Simulation summary

According to r2SCAN, the (10-12) surface of Nd2ZrC2Se (P63/mmc) (another cut) has a surface energy per unit area of 1.10 J/m^2.
According to r2SCAN, the (001) facet of RhScSi (Pnma, No. 62) has a surface energy per unit area of 2.00 J/m^2.
According to r2SCAN+rVV10, the (10-11) facet of AlNTi2 (P63/mmc, No. 194) has a surface energy per unit area of 2.38 J/m^2.
According to r2SCAN, the (331) facet of lutetium oxyfluoride (F-43m, No. 216) has a surface energy per unit area of 1.09 J/m^2.
According to PBE, the (101) surface of SrAgGe (Pnma) has a surface energy per unit area of 0.51 J/m^2.
At the r2SCAN level, the (201) surface of BaCuC (C2/m) shows a surface energy per unit area of 0.47 J/m^2.
At the r2SCAN level, the (0001) facet of N2NaRe (P63/mmc, No. 194) shows a surface energy per unit area of 1.24 J/m^2.
At the r2SCAN level, the (211) facet of osmium monosilicide (Pm-3m, No. 221) shows a surface energy per unit area of 2.21 J/m^2.
According to r2SCAN, the (110) facet of CoMg2Ni2Si (C2/m, No. 12) has a surface energy per unit area of 1.91 J/m^2.
According to r2SCAN+rVV10, the (110) facet of strontium metavanadate (C2/m, No. 12) (remark: perhaps lowered by a distortion) has a surface energy per unit area of 0.55 J/m^2.
At the r2SCAN+D4 level, the (01-15) facet of yttrium iodide (R-3, No. 148) shows a surface energy per unit area of 0.19 J/m^2.
According to r2SCAN, the (010) facet of PbPdTl (Fmmm, No. 69) (alternative termination) has a surface energy per unit area of 0.51 J/m^2.